First-principles data

DFT-LDA predicts that a Sn substitutional on Pb in Ge2 Pb1 Si1 in R3m (1-in-7 replacement) has an electronic density of states near the Fermi level (within about 0.4 eV) of 0.099 states/eV per atom.
GGA-PBE predicts that N substituting for O (site 4 of 10) in LaYGeO5 in Pc (1 in 20) has a substitutional energy of 4.83 eV.
GGA-PBEsol predicts that a (10-10) film of Sc2In (about 9 Å thick, with Y for the outermost Sc) has a computed E_gap of 0.00 eV.
PET-MAD-S 1.6 (machine-learned potential) gives N3 Sc2 Y1 in Cmcm a formation energy of -2.00 eV atom⁻¹.
MACE-MPA-0+D3(BJ) (machine-learned potential) predicts that ordered K0.5Na0.5Ta0.5Nb0.5O3 in F-43m has a mean atomic volume of 12.8 A^3/atom.
HSE06@PBE gives a sheet of SnGeSe2 in P21/m (2 layers) a computed E_gap of 1.10 eV.
GGA-PBEsol predicts that Ti substituting for Ta in TaNbN2 in Imm2 (1 in 9) (remark: doubtful) has a total spin moment per cell of 0.003 μ_B and a maximum spin magnetic moment on a single atom of 0.000 μ_B.
GGA-PBE gives As1 Co2 Ga1 in P21 a formation energy of -0.20 eV atom⁻¹.